When the gas-phase electron-impact dissociative ionization e + CoF3 → CoF2⁺ + F + 2e is calculated with B2GP-PLYP-D3(BJ)//ωB97X-D3(BJ) (remark: not checked against measurements), the thermodynamic energy threshold E_thr at 0 K is 14.11 eV.
When electron-impact cracking of Sn(SiH3)2 gas to Sn(SiH3)⁺ + SiH3 + 2e⁻ is calculated with CCSD(T)//ωB97X-D3(BJ) (remark: not checked against measurements), the thermodynamic energy threshold E_thr at 0 K is 9.33 eV.
We ran ωB97M-V//ωB97X-D3(BJ) on gas-phase negative ion formation via e⁻ + CrOF2 → CrF2⁻ + O (remark: not checked against measurements; unsure, as CCSD(T) disagrees) and found that its thermodynamic energy threshold E_thr at 0 K is 3.04 eV.
When dissociative electron ionisation of an isolated IrOCl4 molecule giving neutral IrOCl3, Cl⁺ and 2 outgoing electrons is calculated with B2GP-PLYP-D3(BJ)//ωB97X-D3(BJ) (remark: not checked against measurements), the thermodynamic energy threshold E_thr at 0 K is 14.17 eV.
We ran PBE0-D3(BJ)//ωB97X-D3(BJ) on the gas-phase ion-pair formation e⁻ + SeMe(iPr) → SeMe⁻ + iPr⁺ + e⁻ (remark: not checked against measurements) and found that its thermodynamic energy threshold E_thr at 0 K is 8.16 eV.
We ran PBE0-D3(BJ)//ωB97X-D3(BJ) on gas-phase negative ion formation via e⁻ + TeBr4 → TeBr3⁻ + Br (remark: not checked against measurements) and found that its thermodynamic energy threshold E_thr at 0 K is -1.82 eV.
When dissociative electron ionisation of an isolated CH2CHO molecule giving neutral CHCHO, H⁺ and 2 outgoing electrons (parent molecule: vinoxy radical) is calculated with ωB97M-V//ωB97X-D3(BJ) (remark: not checked against measurements; a species has a lower, rearranged form), the thermodynamic energy threshold E_thr at 0 K is 18.15 eV.
We ran CCSD(T)//ωB97X-D3(BJ) on the gas-phase dissociative ionization e⁻ + S(OH)(OiPr) → S(OH)⁺ + OiPr + 2 e⁻ (remark: not checked against measurements) and found that its thermodynamic energy threshold E_thr at 0 K is 12.31 eV.
We ran PBE0-D3(BJ)//ωB97X-D3(BJ) on the gas-phase dissociative ionization e⁻ + TaEtCl3 → TaEtCl2⁺ (rearranged) + Cl + 2 e⁻ (remark: not checked against measurements) and found that its thermodynamic energy threshold E_thr at 0 K is 11.26 eV.
We ran ωB97M-V//ωB97X-D3(BJ) on the gas-phase ion-pair formation e⁻ + Ni(EtCp)F → NiF⁻ + EtCp⁺ + e⁻ (remark: not checked against measurements; a ground state's spin is unsure; an electronic state is unsure) and found that its thermodynamic energy threshold E_thr at 0 K is 10.00 eV.
We ran ωB97M-V//ωB97X-D3(BJ) on the reaction SiH2(OH)(g) + e⁻ → SiH2(g) + OH⁺(g) + 2e⁻ (remark: not checked against measurements) and found that its thermodynamic energy threshold E_thr at 0 K is 17.10 eV.
When BH(g) + e⁻ → B(g) + H⁻(g) is calculated with r²SCAN-D4//ωB97X-D3(BJ) (remark: not checked against measurements), the thermodynamic energy threshold E_thr at 0 K is 2.61 eV.
When the gas-phase dissociative ionization e⁻ + i-C3F7OCH3 → CF3CF(O)CF3⁺ (rearranged) + CH3 + 2 e⁻ (parent molecule: heptafluoroisopropyl methyl ether) is calculated with r²SCAN-D4//ωB97X-D3(BJ), the thermodynamic energy threshold E_thr at 0 K is 11.31 eV.
When gas-phase negative ion formation via e⁻ + Ti(O)H2 → Ti(O)H⁻ + H is calculated with PBE0-D3(BJ)//ωB97X-D3(BJ) (remark: not checked against measurements), the thermodynamic energy threshold E_thr at 0 K is 1.32 eV.
We ran ωB97M-V//ωB97X-D3(BJ) on gas-phase negative ion formation via e⁻ + ZrO2 → ZrO⁻ + O (remark: not checked against measurements) and found that its thermodynamic energy threshold E_thr at 0 K is 5.27 eV.
When the gas-phase dissociative electron attachment e⁻ + AlH(NHMe) → AlH⁻ + NHMe is calculated with B2GP-PLYP-D3(BJ)//ωB97X-D3(BJ) (remark: not checked against measurements), the thermodynamic energy threshold E_thr at 0 K is 2.69 eV.
When the gas-phase dissociative electron attachment e⁻ + BMe(NH2)2 → BMe(NH2) + NH2⁻ is calculated with ωB97M-V//ωB97X-D3(BJ) (remark: not checked against measurements), the thermodynamic energy threshold E_thr at 0 K is 4.85 eV.
When gas-phase negative ion formation via e⁻ + ReO(OH) → Re(OH)⁻ + O is calculated with B2GP-PLYP-D3(BJ)//ωB97X-D3(BJ) (remark: not checked against measurements), the thermodynamic energy threshold E_thr at 0 K is 6.20 eV.
We ran B2GP-PLYP-D3(BJ)//ωB97X-D3(BJ) on the gas-phase dissociative ionization e⁻ + MoMe(CO) → MoMe⁺ + CO + 2 e⁻ (remark: not checked against measurements) and found that its thermodynamic energy threshold E_thr at 0 K is 8.23 eV.
We ran PBE0-D3(BJ)//ωB97X-D3(BJ) on the gas-phase electron-impact dissociative ionization e + RhCl(CO)3 → Rh(CO)3⁺ + Cl + 2e (remark: not checked against measurements) and found that its thermodynamic energy threshold E_thr at 0 K is 11.12 eV.
We ran r²SCAN-D4//ωB97X-D3(BJ) on the gas-phase electron-impact dissociative ionization e + MgClBr → MgBr⁺ + Cl + 2e (remark: not checked against measurements) and found that its thermodynamic energy threshold E_thr at 0 K is 12.35 eV.
When the gas-phase dissociative electron attachment e⁻ + InMeCl → InMe⁻ + Cl is calculated with B2GP-PLYP-D3(BJ)//ωB97X-D3(BJ) (remark: not checked against measurements), the thermodynamic energy threshold E_thr at 0 K is 2.60 eV.
We ran B2GP-PLYP-D3(BJ)//ωB97X-D3(BJ) on the gas-phase dissociative ionization e⁻ + AlH2(nBu) → AlH2 + nBu⁺ (rearranged) + 2 e⁻ (remark: not checked against measurements) and found that its thermodynamic energy threshold E_thr at 0 K is 10.29 eV.
When the gas-phase dissociative ionization e⁻ + Ru(C6H6)2 → Ru(C6H6) + C6H6⁺ + 2 e⁻ is calculated with B2GP-PLYP-D3(BJ)//ωB97X-D3(BJ) (remark: not checked against measurements), the thermodynamic energy threshold E_thr at 0 K is 11.54 eV.